With scalar-relativistic r2SCAN, we obtain for a single gas-phase pair of neutral Be and Ca atoms (energetically lowest electronic state obtained) an energy of the second-lowest electron configuration found relative to the lowest at r = 0.45 Å of 0.39 eV, an energy of the second-lowest electron configuration found relative to the lowest at r = 0.6 Å of 0.47 eV, an energy of the second-lowest electron configuration found relative to the lowest at r = 1.2 Å of 0.97 eV, an energy of the second-lowest electron configuration found relative to the lowest at r = 1.3 Å of 0.94 eV, an energy of the second-lowest electron configuration found relative to the lowest at r = 1.4 Å of 0.80 eV and an energy of the second-lowest electron configuration found relative to the lowest at r = 1.5 Å of 0.71 eV. Calculations on a single gas-phase pair of neutral O and S atoms (energetically lowest electronic state obtained) with scalar-relativistic r2SCAN yield an energy of the second-lowest electron configuration found relative to the lowest at r = 0.1 Å of 0.41 eV, an energy of the second-lowest electron configuration found relative to the lowest at r = 0.125 Å of 0.33 eV and an energy of the second-lowest electron configuration found relative to the lowest at r = 0.6 Å of 0.99 eV. Calculations on an isolated pair of neutral V and Bi atoms (lowest electronic state found) with scalar-relativistic r2SCAN yield an energy of the second-lowest electron configuration found relative to the lowest at r = 0.3 Å of 0.43 eV, an energy of the second-lowest electron configuration found relative to the lowest at r = 0.45 Å of 0.95 eV, an energy of the second-lowest electron configuration found relative to the lowest at r = 0.5 Å of 0.43 eV, an energy of the second-lowest electron configuration found relative to the lowest at r = 1.1 Å of 0.52 eV, an energy of the second-lowest electron configuration found relative to the lowest at r = 1.2 Å of 0.06 eV and an energy of the second-lowest electron configuration found relative to the lowest at r = 1.3 Å of 0.61 eV. Calculations on a single gas-phase pair of neutral Cl and Ba atoms (energetically lowest electronic state obtained) with scalar-relativistic r2SCAN yield an energy of the second-lowest electron configuration found relative to the lowest at r = 1.3 Å of 0.02 eV, an energy of the second-lowest electron configuration found relative to the lowest at r = 1.4 Å of 0.27 eV and an energy of the second-lowest electron configuration found relative to the lowest at r = 1.5 Å of 0.40 eV. Calculations on an isolated pair of neutral Zr and Tl atoms (lowest electronic state found) with scalar-relativistic r2SCAN yield an energy of the second-lowest electron configuration found relative to the lowest at r = 0.4 Å of 0.39 eV, an energy of the second-lowest electron configuration found relative to the lowest at r = 0.45 Å of 0.84 eV, an energy of the second-lowest electron configuration found relative to the lowest at r = 0.5 Å of 0.28 eV, an energy of the second-lowest electron configuration found relative to the lowest at r = 0.6 Å of 0.10 eV, an energy of the second-lowest electron configuration found relative to the lowest at r = 0.7 Å of 0.45 eV and an energy of the second-lowest electron configuration found relative to the lowest at r = 0.8 Å of 0.08 eV. With scalar-relativistic r2SCAN, we obtain for a single gas-phase pair of neutral C and Te atoms (energetically lowest electronic state obtained) an energy of the second-lowest electron configuration found relative to the lowest at r = 0.4 Å of 0.59 eV, an energy of the second-lowest electron configuration found relative to the lowest at r = 0.6 Å of 0.39 eV, an energy of the second-lowest electron configuration found relative to the lowest at r = 0.7 Å of 0.89 eV, an energy of the second-lowest electron configuration found relative to the lowest at r = 0.8 Å of 0.87 eV, an energy of the second-lowest electron configuration found relative to the lowest at r = 0.9 Å of 0.07 eV and an energy of the second-lowest electron configuration found relative to the lowest at r = 1 Å of 0.19 eV. With scalar-relativistic r2SCAN, we obtain for a single gas-phase pair of neutral Na and Cd atoms (energetically lowest electronic state obtained) an energy of the second-lowest electron configuration found relative to the lowest at r = 0.9 Å of 0.89 eV, an energy of the second-lowest electron configuration found relative to the lowest at r = 1 Å of 0.28 eV, an energy of the second-lowest electron configuration found relative to the lowest at r = 1.1 Å of 0.52 eV, an energy of the second-lowest electron configuration found relative to the lowest at r = 1.2 Å of 0.32 eV, an energy of the second-lowest electron configuration found relative to the lowest at r = 1.3 Å of 0.18 eV and an energy of the second-lowest electron configuration found relative to the lowest at r = 1.4 Å of 0.08 eV. Calculations on a single gas-phase pair of neutral Au and Tl atoms (energetically lowest electronic state obtained) with scalar-relativistic r2SCAN yield an energy of the second-lowest electron configuration found relative to the lowest at r = 0.5 Å of 0.80 eV, an energy of the second-lowest electron configuration found relative to the lowest at r = 0.6 Å of 0.05 eV, an energy of the second-lowest electron configuration found relative to the lowest at r = 0.7 Å of 0.93 eV, an energy of the second-lowest electron configuration found relative to the lowest at r = 0.8 Å of 0.96 eV, an energy of the second-lowest electron configuration found relative to the lowest at r = 1.4 Å of 0.07 eV and an energy of the second-lowest electron configuration found relative to the lowest at r = 1.5 Å of 0.39 eV. With scalar-relativistic r2SCAN, we obtain for a single gas-phase pair of neutral Si and Y atoms (energetically lowest electronic state obtained) an energy of the second-lowest electron configuration found relative to the lowest at r = 1.2 Å of 0.15 eV, an energy of the second-lowest electron configuration found relative to the lowest at r = 1.3 Å of 0.31 eV, an energy of the second-lowest electron configuration found relative to the lowest at r = 1.4 Å of 0.64 eV, an energy of the second-lowest electron configuration found relative to the lowest at r = 1.5 Å of 0.88 eV, an energy of the second-lowest electron configuration found relative to the lowest at r = 2 Å of 0.68 eV and an energy of the second-lowest electron configuration found relative to the lowest at r = 2.2 Å of 0.20 eV. With scalar-relativistic r2SCAN, we obtain for an isolated pair of neutral Ag and W atoms (lowest electronic state found) an energy of the second-lowest electron configuration found relative to the lowest at r = 1.5 Å of 0.52 eV and an energy of the second-lowest electron configuration found relative to the lowest at r = 1.6 Å of 0.92 eV. Calculations on a single gas-phase pair of neutral Na and P atoms (energetically lowest electronic state obtained) with scalar-relativistic r2SCAN yield an energy of the second-lowest electron configuration found relative to the lowest at r = 0.15 Å of 0.30 eV, an energy of the second-lowest electron configuration found relative to the lowest at r = 0.2 Å of 0.23 eV, an energy of the second-lowest electron configuration found relative to the lowest at r = 0.25 Å of 0.18 eV, an energy of the second-lowest electron configuration found relative to the lowest at r = 0.3 Å of 0.11 eV, an energy of the second-lowest electron configuration found relative to the lowest at r = 0.35 Å of 0.42 eV and an energy of the second-lowest electron configuration found relative to the lowest at r = 0.7 Å of 0.84 eV. Calculations on a single gas-phase pair of neutral Na and Pt atoms (energetically lowest electronic state obtained) with scalar-relativistic r2SCAN yield an energy of the second-lowest electron configuration found relative to the lowest at r = 0.3 Å of 0.30 eV, an energy of the second-lowest electron configuration found relative to the lowest at r = 0.35 Å of 0.79 eV, an energy of the second-lowest electron configuration found relative to the lowest at r = 0.4 Å of 0.20 eV, an energy of the second-lowest electron configuration found relative to the lowest at r = 0.6 Å of 0.61 eV, an energy of the second-lowest electron configuration found relative to the lowest at r = 0.7 Å of 0.11 eV and an energy of the second-lowest electron configuration found relative to the lowest at r = 0.8 Å of 0.39 eV. With scalar-relativistic r2SCAN, we obtain for an isolated pair of neutral Hf and W atoms (lowest electronic state found) an energy of the second-lowest electron configuration found relative to the lowest at r = 0.4 Å of 0.56 eV, an energy of the second-lowest electron configuration found relative to the lowest at r = 0.45 Å of 0.32 eV, an energy of the second-lowest electron configuration found relative to the lowest at r = 0.5 Å of 0.03 eV, an energy of the second-lowest electron configuration found relative to the lowest at r = 1.5 Å of 0.49 eV, an energy of the second-lowest electron configuration found relative to the lowest at r = 1.6 Å of 0.28 eV and an energy of the second-lowest electron configuration found relative to the lowest at r = 2 Å of 0.29 eV. Calculations on an isolated pair of neutral Cr and Sn atoms (lowest electronic state found) with scalar-relativistic r2SCAN yield an energy of the second-lowest electron configuration found relative to the lowest at r = 2.2 Å of 0.16 eV and an energy of the second-lowest electron configuration found relative to the lowest at r = 2.4 Å of 0.11 eV. Calculations on a single gas-phase pair of neutral Li and Lu atoms (energetically lowest electronic state obtained) with scalar-relativistic r2SCAN yield an energy of the second-lowest electron configuration found relative to the lowest at r = 0.4 Å of 0.28 eV, an energy of the second-lowest electron configuration found relative to the lowest at r = 0.45 Å of 0.77 eV, an energy of the second-lowest electron configuration found relative to the lowest at r = 2 Å of 0.99 eV, an energy of the second-lowest electron configuration found relative to the lowest at r = 2.2 Å of 0.67 eV and an energy of the second-lowest electron configuration found relative to the lowest at r = 2.4 Å of 0.34 eV. Calculations on a single gas-phase pair of neutral V and Br atoms (energetically lowest electronic state obtained) with scalar-relativistic r2SCAN yield an energy of the second-lowest electron configuration found relative to the lowest at r = 0.25 Å of 0.87 eV, an energy of the second-lowest electron configuration found relative to the lowest at r = 0.35 Å of 0.05 eV, an energy of the second-lowest electron configuration found relative to the lowest at r = 0.7 Å of 0.39 eV, an energy of the second-lowest electron configuration found relative to the lowest at r = 0.8 Å of 0.11 eV, an energy of the second-lowest electron configuration found relative to the lowest at r = 0.9 Å of 0.20 eV and an energy of the second-lowest electron configuration found relative to the lowest at r = 1 Å of 0.42 eV.